DFT results

| Compound | Symmetry | experimental value | Functional | Remark | ΔHf [eV atom⁻¹] |
|---|---|---|---|---|---|
| In5PSb4 | Imm2 | - | PET-MAD-S 1.6 (machine-learned potential) | - | -0.24 |
| ZnAlBS4 | I-4 | - | LDA | - | -0.92 |
| MgSc3O | Pmmm | - | rMS-RPBEl | - | -1.13 |
| TaTi5C6 | P-3m1 | - | MS-B86bl | doubtful: it includes the strain energy of another functional's geometry | -0.88 |
| In6P2AsSb3 | P3m1 | - | MS1 | - | -0.13 |
| MgIn2SiO6 | R3 | - | RPA@r2SCAN | - | -2.39 |
| In4PAsSb2 | Pmm2 | - | LDA | doubtful: it includes the strain energy of another functional's geometry | -0.11 |
| MgCu3B | P63/mmc | - | HSE06 | doubtful: it includes the strain energy of another functional's geometry | 0.11 |
| CaRh2GeP | I4mm | - | HSE06 | - | -1.07 |
| W2CuNi | P4/mmm | - | r2SCAN | - | 0.28 |
| Ta3NbS8 | R-3m | - | rVV10 | - | -1.14 |
| Ca2LaBiO6 | C2/m | - | r2SCAN | - | -2.55 |
| RhCu2Al3 | P-3m1 | - | BLYP | - | -0.53 |
| CuAu-type CuGaSe2 | - | CuGaSe2 (I-42d): formation enthalpy = -316.6 kJ/mol | r2SCAN | - | -0.56 |
| GeS2 | Ibam | GeS2 (phase not stated): formation enthalpy = -125.4 kJ/mol (298 K) | RPA@r2SCAN | doubtful: it includes the strain energy of another functional's geometry | -0.48 |
| WPt3S8 | P-3m1 | - | RPA@r2SCAN | - | -0.47 |
| Hf2N2O | I4/mmm | - | OFR2 | - | -2.40 |
| MgCu2O4 | Pmna | - | PBEsol | - | -1.10 |
| HfSnPtS6 | P3m1 | - | rVV10 | - | -0.88 |
| Sr3CaRh6Zn2 | R3m | - | PET-OMat-S (machine-learned potential) | - | -0.35 |
| Sc4Se5S | Pm | - | TPSS | doubtful: it includes the strain energy of another functional's geometry | -1.81 |
| CaLaZr2O6 | R32 | - | MS-PBEl | - | -3.20 |
| NaScAg2Cl6 | R3 | - | rev-vdW-DF2 | doubtful: it includes the strain energy of another functional's geometry | -1.52 |
| P4SeS | P-1 | - | MS0 | doubtful: it includes the strain energy of another functional's geometry | -0.01 |
| Zn2PSe4 | I-42m | - | MS1 | doubtful: it includes the strain energy of another functional's geometry | -0.23 |
| BaGaH5 | P21 | - | MACE-MPA-0+D3(BJ) (machine-learned potential) | - | -0.36 |
| YBiO4 | C2/c | - | r2SCAN+rVV10 | - | -2.28 |
| TaCo2P2 | P-3m1 | - | RPA@r2SCAN | - | -0.57 |
| Li2Mg2AlGaO6 | C2 | - | HSE06 | - | -2.53 |
| NaBO2 | Cc | NaBO2 (R-3c): formation enthalpy = -975.7 kJ/mol (298 K) | LDA | doubtful: it includes the strain energy of another functional's geometry | -2.46 |
| Cd3ZnS2Te2 | P3m1 | - | PET-MAD-S 1.6 (machine-learned potential) | - | -0.68 |
| CaZn2AlSi | I-4m2 | - | GAM | - | 0.10 |